Simulation summary

crystal, space group, method, enthalpy of formation [eV per atom], experimental value
rhombohedral Lu2AuO2F3, R-3m, HSE06, -3.2, -
ilmenite-type CoMnO3, -, PBE+U, -1.6, -
triclinic Sr9P5N12, P-1, HSE06, -1.0, -
tetragonal tungsten oxytetrafluoride, I4, r²SCAN+U+rVV10, -2.7, WOF4 (C2/m): formation enthalpy -1414.5 kJ/mol (298 K)
Cs2KAu3Bi2, R3m, r²SCAN+rVV10, -0.4, -
orthorhombic rubidium hexafluorouranate(IV), Cmcm, r2SCAN, -3.6, -
ScCrFeSi2, P4/nmm, r2SCAN, -0.5, -
tetragonal NiPb2Bi4, I4/mmm, r2SCAN, 0.1, -
KPdS2, C2/m, r²SCAN+rVV10, -0.8, -
LiYBr, R-3m, r²SCAN+D4, -1.0, -
tetragonal CeTc2P2, I4/mmm, PBE, -0.9, -
Cs4TlIBr4, P-1, PBE, -1.6, -
orthorhombic VOs2, Pnma, r2SCAN, -0.1, -
monoclinic gadolinium oxyhydroxide, P21, r²SCAN+rVV10, -2.8, -
rhombohedral Co2VO4, R3m, r2SCAN, -1.8, -
tetragonal CaCdS2, P4/mmm, r2SCAN, -1.6, -